DFT results

| formula | symmetry | case | method | remark | result |
|---|---|---|---|---|---|
| C | Fd-3m | Frank partial of vacancy type, Burgers vector 1/3⟨111⟩, line along ⟨110⟩, fault plane (111), core structure: 5/7 ring, with every atom fourfold, dipole array with cores 11 Å apart | r2SCAN | the same calculation in HSE06 missed its lab check | highest filled level above the bulk valence band (with a bulk gap of 4.38 eV) 0.13 eV; lowest empty level above the bulk valence band (with a bulk gap of 4.38 eV) 3.75 eV |
| SiC | No. 216 | screw-oriented perfect dislocation, Burgers vector 1/2⟨110⟩, line along ⟨110⟩, core structure: glide set, reconstructed with a double period, dipole array with cores 15 Å apart | dielectric-dependent r²SCAN hybrid on r²SCAN geometries | the same calculation in HSE06 missed its lab check | highest filled level above the bulk valence band (with a bulk gap of 2.6 eV) 0.28 eV; lowest empty level above the bulk valence band (with a bulk gap of 2.6 eV) 2.60 eV |
| InP | No. 216 | full 60° dislocation, Burgers vector 1/2⟨110⟩, line along ⟨110⟩, glide plane (111), core structure: glide set, with a 5/7 ring and a single period, dipole array with cores 20 Å apart | dielectric-dependent r²SCAN hybrid on r²SCAN geometries | the same calculation in HSE06 missed its lab check | highest filled level above the bulk valence band (over both cores, with a bulk gap of 1.5 eV) 0.24 eV; lowest empty level above the bulk valence band (over both cores, with a bulk gap of 1.5 eV) 1.33 eV |
| ZnO | No. 186 | threading dislocation with b = 1/3⟨11-23⟩ (mixed type), Burgers vector 1/3⟨11-23⟩, line along [0001], glide plane (1-100), lowest core structure found, dipole array with cores 17 Å apart | dielectric-dependent r²SCAN hybrid on r²SCAN geometries | the same calculation in HSE06 missed its lab check | highest filled level above the bulk valence band (over both cores, with a bulk gap of 3.36 eV) 0.13 eV; lowest empty level above the bulk valence band (over both cores, with a bulk gap of 3.36 eV) 3.27 eV |
| GaSb | No. 216 | 30° Shockley partial dislocation, Burgers vector 1/6⟨112⟩, line along ⟨110⟩, glide plane (111), core structure: glide set, with its core atoms paired along the line, dipole array with cores 21 Å apart | HSE06 on r²SCAN geometries | this method missed its lab check | highest filled level above the bulk valence band (over both cores, with a bulk gap of 0.78 eV) 0.10 eV; lowest empty level above the bulk valence band (over both cores, with a bulk gap of 0.78 eV) 0.69 eV |
| AlP | No. 216 | 30° Shockley partial dislocation, Burgers vector 1/6⟨112⟩, line along ⟨110⟩, glide plane (111), core structure: glide set, with its core atoms paired along the line, dipole array with cores 19 Å apart | dielectric-dependent r²SCAN hybrid on r²SCAN geometries | the same calculation in HSE06 missed its lab check | highest filled level above the bulk valence band (over both cores, with a bulk gap of 2.58 eV) 1.10 eV; lowest empty level above the bulk valence band (over both cores, with a bulk gap of 2.58 eV) 2.55 eV |
| InAs | No. 216 | 30° Shockley partial dislocation, Burgers vector 1/6⟨112⟩, line along ⟨110⟩, glide plane (111), core structure: glide set, with its core atoms paired along the line, dipole array with cores 21 Å apart | HSE06 on r²SCAN geometries | this method missed its lab check; the cell has little or no gap, so it may not be converged | highest filled level above the bulk valence band (over both cores, with a bulk gap of 0.36 eV) 0.24 eV; lowest empty level above the bulk valence band (over both cores, with a bulk gap of 0.36 eV) 0.40 eV |
| AlN | No. 186 | 1/6⟨2-203⟩ Frank–Shockley partial, Burgers vector 1/6⟨2-203⟩, line along ⟨11-20⟩, fault plane (0001), lowest core structure found, dipole array with cores 16 Å apart | HSE06 on r²SCAN geometries | this method missed its lab check | highest filled level above the bulk valence band (over both cores, with a bulk gap of 5.59 eV) 2.04 eV; lowest empty level above the bulk valence band (over both cores, with a bulk gap of 5.59 eV) 3.72 eV |